Calculated properties

pristine Cu(111), reaction HfCl4 → HfCl3* + Cl* at a full inhibitor layer of pyridine (bound by pyridine → C5H4N* + ½ H2; 4.7 per nm²), less one molecule per cell,, surface cell area 1.48 nm² / r²SCAN+rVV10 (remark: the inhibitors move aside, over an unknown barrier) / q$_{Bader}$ of the reacting Cu atom at the transition state: -0.06 e / q$_{Bader}$ of the reacting Hf atom at the transition state: 2.21 e / q$_{Bader}$ of the reacting Cl atom at the transition state: -0.57 e
Si substituting for Ti at the metastable form of the coincidence interface of C54 TiSi2(001) with N-terminated wurtzite AlN(000-1), one antisite per 0.79 nm² of interface, 4:9 surface-cell match, rotation angle 0.1°, AlN under 2.5% and 1.9% in-plane strain, a shortest, c longest / r²SCAN (remark: not checked against measurements; an idealized interface, with no sites tried inside the AlN; the clean interface may be only metastable; the antisite atom relaxes over 1 Å off that site) / min E$_{seg}$ vs. substitutional solute in bulk TiSi$_{2}$ (E$_{seg}$ < 0: segregation favored): -3.41 eV
Er-substituted SrTiO$_{3}$ perovskite (2 Er replacing Ti, 1 O vacancy, 4-f.u. cell), most stable configuration found, stress-free, Pm symmetry, pseudocubic setting (a ≤ b ≤ c) / GGA-PBEsol (remark: not checked against measurements; omits the quantum motion that keeps real SrTiO3 non-polar; includes local shifts around the defects) / mean polar off-centring of titanium along the a axis: 0.030 angstrom / average polar shift of Ti in the b direction: 0.054 angstrom / avg. Ti polar shift ∥ c: 0.000 angstrom / ionic contribution to the polarization based on formal charges: 2.4 μC cm⁻²
β-Ga$_{2}$O$_{3}$, nitrogen atom occupying an oxygen lattice site adjacent to a missing gallium atom (NO–VGa), charge +3, spin 1/2, on the Ga site with 4 O at a mean 1.84 Å and the O site with 3 Ga at a mean 1.91 Å, about Cs symmetry, nucleus: O with 3 Ga at 1.86 to 1.92 Å, 3.89 Å from the atom with the most spin / HSE / oxygen-17 hyperfine interaction tensor eigenvalue closest to zero: -6.37 MHz / ¹⁷O principal hyperfine coupling constant (middle by magnitude): -6.38 MHz / ¹⁷O principal hyperfine coupling constant (largest in magnitude): -10.8 MHz / core correction A$_{1c}$ to the ¹⁷O Fermi-contact hyperfine coupling: 0.98 MHz